At the r2SCAN+rVV10 level, monoclinic HfZrCl8 (P2) shows a volume of 26.9 Å³ per atom.